DFT results

formula & symmetry & case & method & remark & result \\
\hline
Pt3ZrSe5Te3 & P3m1 & Br(Se) defect (site 5 of 5), substituted fraction x = 1/15 & DFT-r2SCAN & - & density of states within about 0.4 eV of the Fermi level 0.353 states/eV per atom \\
Hf3GeCN & P-3m1 & - & DFT (LDA) & doubtful: it includes the strain energy of another functional's geometry & formation energy -1.29 eV per atom \\
Zr2CoNi & P21/m & - & HISS & - & calculated band gap 0.00 eV \\
Zn2MgS3 & P31m & - & DFT (LDA) & - & calculated widest gap near the Fermi level 2.198 eV; calculated gap between filled and empty levels 2.198 eV \\
Ag7Sn & Fm-3m & neutral Sn vacancy, 32-atom cell & BEEF-vdW & - & density of states within about 0.4 eV of the Fermi level 0.291 states/eV per atom \\
Al5Zn2Sr (010) surface & Immm & 18.3 Å thick film & MS-B86bl & - & density of states within about 0.2 eV of the Fermi level 0.342 states/eV per atom \\
ZrRhAs & P-62m & (10-10) surface, 11.5 Å film & HSEsol & - & calculated band gap 0.00 eV \\
Ir5TiMg2B2 & P4/mbm & Nb(Ti) defect, substituted fraction x = 1/4 & PET-MAD-S 1.6 (machine-learned potential) & - & substitution energy 1.11 eV \\
Pd2Nb & Immm & - & HSE12s & - & density of states within about 0.4 eV of the Fermi level 0.504 states/eV per atom \\
Sn2GeS2Se4 & C2/m & 2D form, 1L nanosheet & HSE06+D3 & - & ionization energy 6.48 eV \\
CuAuLa2 (110) surface & Pmn21 & 7.9 Å thick film & DFT-HSE06 & - & density of states within about 0.2 eV of the Fermi level 0.762 states/eV per atom \\
RhMnP (001) surface & Pnma & 10.5 Å thick film & PBEsol+DMFT & - & largest lasting moment of a d shell in the paramagnet 3.587 μB; largest instantaneous moment of a d shell 3.726 μB \\
MnSc2MgO6 (11-20) surface & R-3 & 10.5 Å thick film & DFT (LDA) & - & ionization energy 5.72 eV \\
In8Ag (100) surface & I4/mmm & 14.7 Å thick film & DFT (LDA) & doubtful: it includes the strain energy of another functional's geometry & surface energy 0.53 J/m² \\
La8Ge5Te & I-4 & Pb(Ge) defect (site 1 of 2), substituted fraction x = 1/10 & optPBE-vdW & - & density of states within about 0.4 eV of the Fermi level 0.773 states/eV per atom \\
lithium hexafluoroplumbate(IV) & R3 & - & RS-DDH & - & calculated widest gap near the Fermi level 8.319 eV; calculated gap between filled and empty levels 8.319 eV \\
CrNb3 (110) surface & Fm-3m & 6.7 Å thick film & SOGGA & - & work function 4.63 eV \\
Mg2PtPd3 & Cmmm & - & DFT-PBEsol & - & density of states within about 0.2 eV of the Fermi level 0.473 states/eV per atom \\
Au4Sr5Ge & P4/mmm & - & DFT-PBEsol & - & formation energy -0.64 eV per atom \\
Ca5CoO6 & C2/m & neutral Ca interstitial, 36-atom cell & r2SCAN+rVV10 & - & net spin moment of the cell 7 μB; largest spin moment on one atom 2.622 μB \\
AlGa3P3Sb & R3m & P(Ga) (q = 0) defect (next to 4 P), 32 atoms per supercell, pure elements as reference & DFT-PBEsol & doubtful & formation energy 2.15 eV \\
Sc5Si2Bi & Fmmm & Si(Bi) (q = 0) defect, 32 atoms per supercell, pure elements as reference & r2SCAN+D3(BJ) & - & formation energy 0.11 eV \\
Zr5Pb3O & P63/mcm & neutral Pb vacancy, 36-atom cell & DFT (LDA) & - & density of states within about 0.4 eV of the Fermi level 0.647 states/eV per atom \\
Rh2K2Se3S & Cm & - & DFT-HSE06 & - & shear modulus (Hill average) 34.65 GPa; Young's modulus (Hill average) 87.67 GPa; energy of mixing from KRhSe2 and KRhS2 in the P-3m1 structure 8.246 meV/atom; Poisson's ratio (Hill average) 0.265; longitudinal speed of sound in a polycrystal 4.580 km/s; transverse speed of sound in a polycrystal 2.590 km/s \\
Mo3Nb2Ta (010) surface & Cmm2 & 11.4 Å thick film & HISS & doubtful: it includes the strain energy of another functional's geometry & surface energy 2.93 J/m² \\
Ga8Cd2Sb8TeS & Pm & - & DFT-r2SCAN & - & electron effective mass 0.03 electron masses \\
HgPbBaO2Br2 (010) surface & Cm & 6.2 Å thick film & DFT-HSE06 & - & calculated band gap 3.81 eV \\
Zn2Hg3MgS6 & Cm & Se(S) defect (next to 2 Hg and 2 Zn), substituted fraction x = 1/18 & mBEEF & - & calculated widest gap near the Fermi level 1.241 eV; calculated gap between filled and empty levels 1.241 eV \\
ZrV3C4 & R-3m & (11-20) surface, 7.5 Å film & DFT-HSE06 & doubtful: it includes the strain energy of another functional's geometry & surface energy 2.90 J/m² \\
δ-tungsten mononitride & P-6m2 & As(W) defect, substituted fraction x = 1/18 & r2SCAN+rVV10 & - & density of states within about 0.4 eV of the Fermi level 0.468 states/eV per atom \\
Al3Co3NbTa2Li3 & Imm2 & - & GW (G0W0@PBEsol) & - & calculated band gap 0.90 eV \\
ZnNiPtTi & I-4m2 & - & HSEsol & doubtful: the average over energy may be far from the value at the Fermi level itself, and can even change the other way & density of states within about 0.4 eV of the Fermi level 0.240 states/eV per atom \\